Computed values

We ran r²SCAN on Ti3Ni2Zn3 (P-62m) and found that its magnetic moment per atom is 0.00 μB per atom.

We ran r2SCAN+rVV10 with HSE06 band edges on Ima2 Ba2In2O5(100) on P4/nmm CaHBr(001) and found that its barrier height for holes going from Ba2In2O5 to CaHBr is 0.959 eV and its barrier height for electrons going from CaHBr to Ba2In2O5 is -2.02 eV.